First-principles data

1. Si(100)-(2×1) with one H on each dimer atom and adsorbed AsH₃, adsorbed without dissociation, 0.85/nm²: HSE06-D3//r2SCAN+rVV10 (remark: not checked against measurements) adsorbate binding energy Eb (more negative = stronger binding) -0.30 eV
2. gaseous MoS⁻, anion of: molybdenum monosulfide: ωB97M-V//ωB97X-D3(BJ) spin multiplicity of the lowest electronic state 6